r²SCAN+rVV10 gives Cu₂HgSiTe₂Se₂ (#5) a bulk modulus K of 63 GPa.
G0W0 with spin-orbit coupling predicts that Ca2MoO5 (P1) has a calculated bandgap of 4.65 eV.
r²SCAN+rVV10 gives Rb2SiI6 (Fm-3m) a bulk modulus K of 15 GPa.
DFT (r2SCAN) gives the TaVMo (001) surface (#74) a specific surface energy of 3.11 J m-2.
As measured, P (white, I-43m) has a shear modulus of 1.77 GPa and a Young's modulus of 4.61 GPa. r²SCAN+rVV10 gives P (C2/m) a shear elastic modulus of 4 GPa and an elastic modulus (E) of 10 GPa.
DFT (r2SCAN) gives MnSn2O6 (P42/mnm) a shear elastic modulus of 107 GPa and an elastic modulus (E) of 276 GPa.
DFT (r2SCAN) gives ZrMnOs (Imma) a heat of formation of -0.41 eV per atom.
r²SCAN+rVV10 gives CaNi₃Al₂ (#191) a ρ of 5.08 g/cm³, a formation energy with respect to competing phases of 25 meV per atom, an atomization energy per atom of 4.52 eV per atom and a D(EF) of 0.29 per eV per atom.